Computed values

LDA run on YCl [R-3m], sheet, 3 layers finished: density of states within about 0.2 eV of the Fermi energy = 1.569 states/eV per atom
PBE+D3(BJ) run on ordered HfSnS1.5Se2.5 [Pm, no. 6], neutral V(Se) (site 4 of 5), 24-atom cell, from the pure elements finished: energy of formation = 1.92 eV
r2SCAN run on TaMo5 [Cmmm, no. 65], Pb(Mo) (next to 4 Mo and 4 Ta), 5% Pb finished: lattice parameter a = 4.537 Å, cell parameter along the b axis = 13.54 Å, c = 3.190 Å, doped-site bond distance d_avg, averaged over the 8 nearest neighbours = 2.862 Å, change in average atomic volume = 1.899 %
PBEsol run on AuLiZn2 [Fm-3m, no. 225], neutral Au(Zn), 32-atom cell finished: density of states within about 0.4 eV of the Fermi energy = 0.251 states/eV per atom
SevenNet-l3i5 (machine-learned potential) run on Ge10SiCP12, isolated sheet finished: ΔH_f = 0.05 eV/atom
r2SCAN run on La2B3C [Amm2] finished: average volume per atom = 18.9 A^3/atom
PET-OMAD-S (machine-learned potential) run on ordered Sr0.5Ca0.5S0.5Te0.5 [R3m, no. 160], (11-20) surface, 8.8 Å film finished: γ_surf = 0.66 J m⁻²
PBE+D3(BJ) run on ordered InSe0.5S0.5 [R3m, no. 160], isolated sheet, 2 layers (remark: doubtful) finished: EA = 4.48 eV